Simulation summary

## MgCoCu (Imma)
r2SCAN meta-GGA results
log moment slope with log volume: 1.04
hydrostatic bulk modulus: 103 GPa

## CaIr4Zn8 (I4/mmm)
r2SCAN meta-GGA results
shear modulus: 61.9 GPa
Young's modulus: 161 GPa
Poisson ratio: 0.30
density: 10.9 g/cm³
hydrostatic bulk modulus: 132 GPa
universal anisotropy index: 1.4

## rhombohedral ordered Mg0.5Zn0.5TiPt2 (#166)
r2SCAN meta-GGA results
colour CIELAB (L*): 73
colour CIELAB (a*): 1
colour CIELAB (b*): 6
colour CIELAB (C*): 6

## orthorhombic Mo2Ni6P3 (#59)
r2SCAN meta-GGA results
resistivity times mean free path along worst axis: 29.0 ×10⁻¹⁶ Ω m²

## Na2CdIrF8 (Cmmm)
r2SCAN meta-GGA results
electrons per atom (filled shells, Cd 4d): 9.9
band centre from the valence band top (filled shells, Cd 4d): -6.61 eV
electrons per atom (filled shells, Ir 5d): 6.4
band centre from the valence band top (filled shells, Ir 5d): -3.31 eV
electrons per atom (filled shells, F 2p): 5.6
band centre from the valence band top (filled shells, F 2p): -4.06 eV

## Sc4MgCu5 (P4/mmm)
r2SCAN meta-GGA results
volume: 17 Å³ per atom

## orthorhombic Sc6IrCu2 (#71), 193Ir Mössbauer effect
r2SCAN meta-GGA results
mean isomer shift against Ir metal: 1.95 mm/s

## monoclinic Na2(HF2)F2 (#10)
r2SCAN meta-GGA results
electron effective mass: 5.80 electron masses

## orthorhombic TaW3 (#71)
r2SCAN meta-GGA results
reflectance (450 nm): 52 %
reflectance (550 nm): 54 %
reflectance (633 nm): 58 %
reflectance (650 nm): 59 %

## tetragonal ScHfZnIn (#99)
r2SCAN meta-GGA results
mean interband ε2 from 800 to 2500 nm: 40

## tetragonal HgGaAlS4 (#82)
r2SCAN meta-GGA results
electron effective mass: 0.25 electron masses

## pentahydrite (MgSO4·5H2O)
r2SCAN+rVV10 results
electron mass (at 9° from [110]): 0.51 m_e
electron mass (at 19° from [1−10]): 0.53 m_e
electron mass (at 20° from the normal to the ab plane): 0.54 m_e

## tetragonal NiRhO4 (#109)
r2SCAN+U results
wavelength (dip in reflectance): 460 nm
reflectance (dip in reflectance): 22 %

## cubic La6Mg23P (#225)
r2SCAN meta-GGA results
remark: metallic, and in good metals electrons carry most of the heat
electronic thermal conductivity by Wiedemann Franz at 300 K: 6.5 W/(m K)
bulk over shear modulus: 1.84
longitudinal sound speed: 4.82 km/s
transverse sound speed: 2.71 km/s
mean sound speed: 3.01 km/s
Debye temperature: 302 K
minimum lattice thermal conductivity: 0.65 W/(m K)

## orthorhombic Cs2Ag2PaTe4 (#21)
r2SCAN+rVV10 results
largest spin moment within a sphere: 0.87 μB

## triclinic Rb4PtSi2O7 (#2)
HSE06 hybrid DFT results
calculated least direct gap: 4.39 eV
calculated band gap with spin-orbit coupling: 4.08 eV
calculated least direct gap with spin-orbit coupling: 4.18 eV

## monoclinic Ca2ZnF6 (#14)
HSE06 hybrid DFT results
calculated band gap: 8.0 eV

## monoclinic KTaCl6 (potassium hexachlorotantalate(V)) (#15)
r2SCAN+rVV10 results
energy above hull: 0.0 meV/atom
cohesive energy: 4.01 eV/atom
density: 3.46 g/cm³
formation energy with spin-orbit coupling: -1.864 eV/atom

## monoclinic Ba3ZrV2O9 (#5)
r2SCAN+U results
nearest neighbours (V–O): 1.80 Å
nearest neighbours (Zr–O): 2.09 Å
nearest neighbours (Ba–O): 2.78 Å

## trigonal Sr3NiFe2O9 (#164)
r2SCAN+U results
colour CIELAB (L*): 56
colour CIELAB (a*): 3
colour CIELAB (b*): -21
colour CIELAB (C*): 21

## KTlCuBr4 (P21/m)
r2SCAN+rVV10 shifted to the HSE06 gap results
refractive index at 589 nm (at 8° from c): 2.03
refractive index at 589 nm (nearly perpendicular to the bc plane): 2.30
refractive index at 589 nm (at 4° from b): 4.87

## orthorhombic GaPSe4 (#16)
HSE06 hybrid DFT results
calculated band gap: 2.5 eV

## tetragonal Y3Pd12Ag (#123)
r2SCAN meta-GGA results
resistivity times mean free path along worst axis: 27.5 ×10⁻¹⁶ Ω m²

## monoclinic RbGeSbTe3 (#11)
r2SCAN meta-GGA results
r2SCAN gap without the coupling: 0.78 eV